Within r2SCAN ΔSCF on HSE06 geometries, an O atom (bonded to 1 Ga at 1.84 Å, 1 Zn at 2.04 Å and 1 In at 2.16 Å; 2.7 Å from the defect's centre; 1.7 Å into the amorphous InGaZnO4 from the interface) at an O vacancy (charge 0; 3.9 Å into the amorphous InGaZnO4 from the interface) in a stack of a-Al2O3/a-InGaZnO4 stack (remark: atoms' shifts narrowly missed their lab check; one small model of the interface; includes a wider rearrangement of the stack) is found to have a change in the same atom's O 1s binding energy on introducing the defect of -0.02 eV.
An O atom (neighbours Ga at 1.83 Å (which has 3 O), Ga at 1.86 Å (4 O), In at 2.31 Å (6 O); 2.58 Å from the defect) at an O vacancy holding one H (charge -1; as H on metal; the missing O was bonded to 1 In and 2 Ga; nearest metals Ga at 1.7 Å, In at 2.0 Å, Ga at 3.0 Å, Ga at 3.5 Å and Ga at 3.5 Å) in amorphous In-Ga oxide (In:Ga = 1:1) was studied in HSE06 ΔSCF on r2SCAN geometries (remark: not checked against measurements; a learned potential made the glass; it may ionize in a larger cell; metals trap two of the electrons, and in HSE06 such forms are almost never as stable as charge +1; includes a lasting rearrangement of the glass; without the cell's charged background, about 0.2 eV higher per unit of positive charge), where its O 1s BE shift vs. mean O BE of the defect-free film equals 0.59 eV.
Within HSE06 ΔSCF, an O atom (bonded to 1 Si at 1.60 Å and 1 Ga at 1.80 Å with an angle of 119°; 5.8 Å from the defect's centre; 1.1 Å into the amorphous SiO2 from the interface at the Ga face (0001) of GaN) at an O vacancy with added H (charge +1; 0.9 Å into the amorphous SiO2 from the interface at the Ga face (0001) of GaN) in a stack of polar-oriented GaN with SiO2 overlayers (remark: atoms' shifts narrowly missed their lab check; one small model of the interface) is found to have a change in the same atom's O 1s binding energy on introducing the defect of 0.30 eV.
An O atom (bonded to C, and to Al of the surface) of intact adsorbed hexafluoroacetylacetone (enol) on pristine AlN (10-10) facet (surface coverage 1.08 nm⁻²) was studied in PBEsol ΔSCF on r2SCAN+rVV10 geometries (remark: not checked against measurements; at best metastable, as a reacted form is lower), where its shift in O 1s binding energy from O bonded to C in gaseous Hhfac equals -2.06 eV.